Crystal; Space group; Method; Mean distance from the Si site to its first shell of neighbours [Å]
CSi₇; Pm; r²SCAN; 2.259
Se₇Si₅; C2/m; PBEsol; 2.529
O₉PbSi₄; C2; HSE06; 1.684